DFT results

When BaCu(SeO3)2 in P21/c is calculated with r2SCAN shifted to the HSE06 gap, the refractive index (589 nm, nearly ⊥ bc plane) is 1.84, the refractive index at 589 nm at 4° to the c axis is 1.86 and the index of refraction along b at a wavelength of 589 nm is 1.87.